According to GLLB-SC, NaSrHgBi (F$\bar{4}$3m, no. 216) (ε$_{biax}$ = -3% in the (001) plane) has a theoretical smallest direct gap of 0.943 eV.
At the DFT (r2SCAN) level, UO$_3$ (P6/mmm, no. 191) (remark: doubtful) shows a mean electron effective mass of 1.91 m_e.